Calculated properties

| Formula | Space group | Method | Result |
|---|---|---|---|
| CuSiP₂ | I4̄2d, no. 122 | PET-MAD-S 1.6 (machine-learned potential) | elastic constant C44 32.05 GPa; Poisson's ratio (Hill average) 0.372; longitudinal speed of sound in a polycrystal 5.951 km/s; transverse speed of sound in a polycrystal 2.690 km/s; elastic Debye temperature 346.7 K |
| WRu₄Ag₃ | I4/mmm, no. 139 | r²SCAN+rVV10 | volume 15 Å³/atom |